DFT results

At the HSE06 on r2SCAN geometries level, an H atom (neighbours Zn at 1.75 Å (which has 3 O), In at 2.20 Å (4 O); nearest O at 2.38 and 2.74 Å) at interstitial H (charge 0; as H on metal; nearest metals Zn at 1.8 Å, In at 2.2 Å, In at 2.8 Å, In at 3.0 Å and Zn at 3.1 Å) in amorphous ternary oxide containing indium and zinc in a mole ratio of 5 to 1 (remark: a learned potential made the glass; the structure isn't a minimum in HSE06; this form is never the stable one in HSE06) shows an isotropic ¹H hyperfine coupling of 804 MHz, a principal ¹H hyperfine value (smallest in size) of 802 MHz, a principal ¹H hyperfine value (middle in size) of 804 MHz and a principal ¹H hyperfine value (largest in size) of 805 MHz.
At the LAK on r2SCAN geometries level, an H atom (neighbours Ga at 1.58 Å (which has 3 O), In at 2.16 Å (4 O); nearest O at 2.46 and 2.58 Å) at an O vacancy with one H 3.0 Å away (charge 0; as H on metal; the missing O was bonded to 3 Ga; the metals nearest to the vacant site are Ga at 1.6 Å, Ga at 1.8 Å, Ga at 2.2 Å, Ga at 3.5 Å and Ga at 3.5 Å) in amorphous ternary oxide containing indium and gallium in a mole ratio of 1 to 5 (remark: not checked against measurements; a learned potential made the glass; this form is never the stable one in HSE06) shows an isotropic ¹H hyperfine coupling of 5.8 MHz, a principal ¹H hyperfine value (smallest in size) of 3.6 MHz, a principal ¹H hyperfine value (middle in size) of 3.9 MHz and a principal ¹H hyperfine value (largest in size) of 9.7 MHz.
At the HSE06 on r2SCAN geometries level, an H atom (neighbours Zn at 1.58 Å (which has 2 O), Zn at 1.88 Å (4 O); nearest O at 2.47 and 2.62 Å) at an O vacancy with one H 2.3 Å away (charge 0; as H on metal; the missing O was bonded to 1 Ga and 2 Zn; the metals nearest to the vacant site are Ga at 1.6 Å, Zn at 2.0 Å, Zn at 2.7 Å, Ga at 3.0 Å and Ga at 3.7 Å) in amorphous InGaZnO4 with a low mass density of 5.53 g cm⁻³ (remark: not checked against measurements; a learned potential made the glass; the structure isn't a minimum in HSE06; it may ionize in a larger cell; this form is never the stable one in HSE06) shows an isotropic ¹H hyperfine coupling of 199 MHz, a principal ¹H hyperfine value (smallest in size) of 195 MHz, a principal ¹H hyperfine value (middle in size) of 197 MHz and a principal ¹H hyperfine value (largest in size) of 205 MHz.
According to LAK on r2SCAN geometries, an H that isn't a hydroxyl's at an O vacancy holding one H (charge 0; with one electron trapped on metals) in amorphous 3:1:2 indium-gallium-zinc oxide (remark: not checked against measurements; a learned potential made the glass; such forms are almost never the stable ones; most sites may ionize in a larger cell) has an isotropic ¹H hyperfine coupling (mean over 7 sites) of 76 MHz, an isotropic ¹H hyperfine coupling (lowest of 7 sites) of 21 MHz, an isotropic ¹H hyperfine coupling (highest of 7 sites) of 114 MHz and a scatter (1σ) of the isotropic ¹H hyperfine coupling (over 7 sites) of 33 MHz.
At the r2SCAN level, an H atom (neighbours Zn at 1.68 Å (which has 3 O), In at 2.04 Å (5 O); nearest O at 2.72 and 2.87 Å) at an O vacancy holding one H (charge 0; as H on metal; the missing O was bonded to 2 In and 1 Zn; nearest metals Zn at 1.9 Å, In at 2.1 Å, In at 2.9 Å, In at 3.2 Å and In at 3.4 Å) in amorphous ternary oxide containing indium and zinc in a mole ratio of 1 to 1 (remark: not checked against measurements; a learned potential made the glass; it may ionize in a larger cell; this form is never the stable one in HSE06) shows an isotropic ¹H hyperfine coupling of 55.8 MHz, a principal ¹H hyperfine value (smallest in size) of 52.8 MHz, a principal ¹H hyperfine value (middle in size) of 53.0 MHz and a principal ¹H hyperfine value (largest in size) of 61.5 MHz.
At the HSE06 on r2SCAN geometries level, an H atom (neighbours Zn at 1.74 Å (which has 4 O), Zn at 1.80 Å (4 O); nearest O at 2.55 and 2.60 Å) at an O vacancy with one H 2.8 Å away (charge 0; as H on metal; the missing O was bonded to 1 In, 1 Ga and 2 Zn; the metals nearest to the vacant site are Ga at 2.0 Å, In at 2.0 Å, Zn at 2.2 Å, Zn at 2.5 Å and In at 3.6 Å) in amorphous 3:2:1 indium-gallium-zinc oxide (remark: not checked against measurements; a learned potential made the glass; it may ionize in a larger cell; this form is never the stable one in HSE06) shows an isotropic ¹H hyperfine coupling of 89 MHz, a principal ¹H hyperfine value (smallest in size) of 87.0 MHz, a principal ¹H hyperfine value (middle in size) of 87.0 MHz and a principal ¹H hyperfine value (largest in size) of 93.0 MHz.
According to LAK on r2SCAN geometries, an H atom (neighbours Zn at 1.75 Å (which has 3 O), In at 1.85 Å (3 O); nearest O at 2.27 and 2.63 Å) at an O vacancy with one H 2.2 Å away (charge 0; as H on metal; the missing O was bonded to 2 In and 1 Ga; the metals nearest to the vacant site are In at 1.7 Å, Ga at 1.9 Å, In at 2.9 Å, Zn at 3.2 Å and In at 3.4 Å) in amorphous 3:1:1 indium-gallium-zinc oxide (remark: not checked against measurements; a learned potential made the glass; it may ionize in a larger cell; this form is never the stable one in HSE06) has an isotropic ¹H hyperfine coupling of 236 MHz, a principal ¹H hyperfine value (smallest in size) of 232 MHz, a principal ¹H hyperfine value (middle in size) of 234 MHz and a principal ¹H hyperfine value (largest in size) of 241 MHz.
At the r2SCAN level, an H atom (neighbours Zn at 1.57 Å (which has 3 O), In at 1.95 Å (4 O); nearest O at 2.34 and 2.54 Å) at an O vacancy with one H 3.6 Å away (charge 0; as H on metal; the missing O was bonded to 2 In and 2 Zn; the metals nearest to the vacant site are In at 1.9 Å, In at 2.2 Å, Zn at 2.3 Å, Zn at 2.5 Å and In at 3.5 Å) in amorphous 1:1:4 indium-gallium-zinc oxide (remark: not checked against measurements; a learned potential made the glass; it may ionize in a larger cell; this form is never the stable one in HSE06) shows an isotropic ¹H hyperfine coupling of 6.3 MHz, a principal ¹H hyperfine value (smallest in size) of 4.9 MHz, a principal ¹H hyperfine value (middle in size) of 5.6 MHz and a principal ¹H hyperfine value (largest in size) of 8.5 MHz.
According to LAK on r2SCAN geometries, an H atom (neighbours Ga at 1.86 Å (which has 4 O); nearest O at 2.43 and 2.44 Å; H at 0.922 Å) at an O vacancy holding two H (charge +1; as H2; the missing O was bonded to 2 Ga and 2 Zn; nearest metals Ga at 2.2 Å, Ga at 2.3 Å, Zn at 2.3 Å, Zn at 2.4 Å and Zn at 3.4 Å) in amorphous Ga-Zn oxide (Ga:Zn = 2:1) (remark: not checked against measurements; a learned potential made the glass; this form is never the stable one in HSE06) has an isotropic ¹H hyperfine coupling of 240 MHz, a principal ¹H hyperfine value (smallest in size) of 223 MHz, a principal ¹H hyperfine value (middle in size) of 224 MHz and a principal ¹H hyperfine value (largest in size) of 273 MHz.
At the LAK on r2SCAN geometries level, an H atom (neighbours Ga at 1.70 Å (which has 4 O), Ga at 1.71 Å (2 O); nearest O at 2.37 and 2.58 Å) at an O vacancy holding one H (charge 0; as H on metal; the missing O was bonded to 3 Ga; nearest metals Ga at 1.9 Å, Ga at 2.2 Å, Ga at 2.3 Å, Ga at 3.0 Å and Ga at 3.5 Å) in glassy Ga2O3 (remark: not checked against measurements; a learned potential made the glass; this form is never the stable one in HSE06) shows an isotropic ¹H hyperfine coupling of 92 MHz, a principal ¹H hyperfine value (smallest in size) of 87.0 MHz, a principal ¹H hyperfine value (middle in size) of 89.0 MHz and a principal ¹H hyperfine value (largest in size) of 102 MHz.